Calculated properties

When Si3C (space group P63mc) is calculated with r2SCAN+rVV10, the mean density of states in a window of roughly ±0.2 eV centred on EF is 0.139 states/eV per atom.

When Ge5Si2C (space group Cmm2) (at 12 GPa) is calculated with AM05, the mean density of states in a window of roughly ±0.2 eV centred on EF is 0.059 states/eV per atom.

When TiMoGe (space group Pmmn) is calculated with HSE06, the mean density of states in a window of roughly ±0.2 eV centred on EF is 0.413 states/eV per atom.

When LaYCo (space group Immm) (-0.8% uniaxial strain along [100]) is calculated with mTASK, the mean density of states in a window of roughly ±0.2 eV centred on EF is 0.675 states/eV per atom.

When ScHf2N2 (space group Immm) (on the lattice of ScTi2N2) is calculated with r2SCAN, the mean density of states in a window of roughly ±0.2 eV centred on EF is 0.497 states/eV per atom, the direction-averaged Drude plasma frequency is 4.353 eV and the ⟨ρλ⟩ (orientational average) is 12.85 10⁻¹⁶ Ω m².

When GeSe (space group Cmcm) is calculated with r2SCAN+rVV10, the mean density of states in a window of roughly ±0.2 eV centred on EF is 0.078 states/eV per atom.

We ran vdW-DF2 on ordered Ta0.5Nb1.5Ni (space group Amm2) and found that its mean density of states in a window of roughly ±0.2 eV centred on EF is 0.830 states/eV per atom.

We ran PBEsol on MoPt3 (space group I4/mmm) and found that its mean density of states in a window of roughly ±0.2 eV centred on EF is 0.769 states/eV per atom and its Fermi-surface average of vF is 4.315 10⁵ m/s.

When AgGaSe2 (space group Pmn21) is calculated with LAK, the mean density of states in a window of roughly ±0.2 eV centred on EF is 0.030 states/eV per atom.

When MoPt2-type VNi2 is calculated with LDA, the mean density of states in a window of roughly ±0.2 eV centred on EF is 0.859 states/eV per atom and the Fermi-surface average of vF is 3.508 10⁵ m/s.

When L10 MnAl is calculated with HSE06, the mean density of states in a window of roughly ±0.2 eV centred on EF is 0.337 states/eV per atom, the DOS spin polarization near EF is -43.59 % and the maximum spin magnetic moment on a single atom is 3.929 Bohr magnetons. When MnAl (τ, P4/mmm) is measured, the ordered moment is 1.94 μB (for Mn).

When AgSF6 (space group Fm-3m) is calculated with LDA, the mean density of states in a window of roughly ±0.2 eV centred on EF is 0.141 states/eV per atom, the G_VRH is 13.01 GPa, the Young's modulus (Voigt–Reuss–Hill average) is 36.59 GPa, the elastic constant C11 is 144.0 GPa, the elastic constant C12 is 25.00 GPa and the elastic constant C44 is 0.99 GPa.

When MgZnGa (space group I4mm) is calculated with LDA, the mean density of states in a window of roughly ±0.2 eV centred on EF is 0.327 states/eV per atom and the Fermi-surface average of vF is 12.64 10⁵ m/s.

We ran HSE06 on HfPt2Au (space group I4/mmm) (+1% biaxial strain in the (001) plane, other dimensions held) and found that its mean density of states in a window of roughly ±0.2 eV centred on EF is 0.236 states/eV per atom, its Fermi-surface average of vF is 8.278 10⁵ m/s, its strain energy per atom is 4.782 meV per atom and its average of the two in-plane principal stresses (tension taken as positive) is 4.490 GPa.

We ran r2SCAN+D3(BJ)-ATM on ordered Ti0.5Zr0.5SnP (space group P4mm) and found that its mean density of states in a window of roughly ±0.2 eV centred on EF is 0.469 states/eV per atom.

We ran PBEsol on Pd3B2 (space group R-3c) and found that its mean density of states in a window of roughly ±0.2 eV centred on EF is 0.168 states/eV per atom, its G_VRH is 63.82 GPa, its Young's modulus (Voigt–Reuss–Hill average) is 173.1 GPa, its elastic constant C11 is 265.5 GPa, its elastic constant C12 is 138.5 GPa and its elastic constant C13 is 188.3 GPa.

We ran LAK on NbWMo2 (space group F-43m) and found that its mean density of states in a window of roughly ±0.2 eV centred on EF is 0.456 states/eV per atom and its Fermi-surface average of vF is 7.516 10⁵ m/s.

When MgScPt (space group I4mm) is calculated with optPBE-vdW, the mean density of states in a window of roughly ±0.2 eV centred on EF is 0.370 states/eV per atom, the Fermi-surface average of vF is 4.859 10⁵ m/s, the G_VRH is 34.46 GPa, the Young's modulus (Voigt–Reuss–Hill average) is 90.68 GPa, the elastic constant C11 is 124.8 GPa and the elastic constant C12 is 85.03 GPa.

When In2Te (space group C2/m) (-4.5% biaxial strain in the (001) plane, other dimensions held) is calculated with PBEsol, the mean density of states in a window of roughly ±0.2 eV centred on EF is 0.344 states/eV per atom, the strain energy per atom is 36.97 meV per atom and the average of the two in-plane principal stresses (tension taken as positive) is -4.421 GPa.

When Y2Fe2Ga (space group Immm) is calculated with PBEsol+SOC, the mean density of states in a window of roughly ±0.2 eV centred on EF is 1.135 states/eV per atom, the maximum spin magnetic moment on a single atom is 1.542 Bohr magnetons and the magnitude of the largest atomic orbital magnetic moment is 0.061 Bohr magnetons.

When Ti3Ru (space group P4/mmm) is calculated with HSE06, the mean density of states in a window of roughly ±0.2 eV centred on EF is 0.835 states/eV per atom and the Fermi-surface average of vF is 3.477 10⁵ m/s.

When Co3Al2Ge2 (space group Immm) (-0.5% biaxial strain in the (100) plane) is calculated with HSE06, the mean density of states in a window of roughly ±0.2 eV centred on EF is 0.279 states/eV per atom, the strain energy per atom is 0.639 meV per atom and the average of the two in-plane principal stresses (tension taken as positive) is -1.511 GPa.

We ran HSE06+D3(BJ) on 1T-TiTe2 (space group P-3m1) (+1.5% shear strain between [1-100] and [11-20]) and found that its mean density of states in a window of roughly ±0.2 eV centred on EF is 0.319 states/eV per atom, its Fermi-surface average of vF is 5.426 10⁵ m/s, its strain energy per atom is 0.749 meV per atom and its stress in shear is 0.630 GPa.

We ran PBEsol on ordered Ba2Sb0.5As0.5 (space group P4/mmm) (on the lattice of Sr4SbAs) and found that its mean density of states in a window of roughly ±0.2 eV centred on EF is 0.721 states/eV per atom, its direction-averaged Drude plasma frequency is 2.364 eV, its intraband plasma frequency ωp (E ∥ ab) is 2.387 eV, its c-axis Drude plasma frequency is 2.317 eV, its ⟨ρλ⟩ (orientational average) is 31.81 10⁻¹⁶ Ω m² and its ab-plane ρ × λ is 29.69 10⁻¹⁶ Ω m².